First-principles data

Formula	Space group	Theory	ΔHf [eV/atom]
CoGa5Sc	P4/mmm	DFT-r2SCAN	-0.4